rev-vdW-DF2 gives solid Ca(C12H26O6)(hfac)2 (C12H26O6 has SMILES COCCOCCOCCOCCOCCOC) (molecular crystal, space group C2/c, 4 formula units per primitive cell, hypothetical packing copied from the Ba analogue) a mean bond length ⟨d(Ca–O)⟩ of 2.615 Å, an intermolecular d_min(H···H) of 2.00 Å, a shortest non-bonded O...H distance between molecules of 2.36 Å and a shortest non-bonded F...C distance between molecules of 2.97 Å.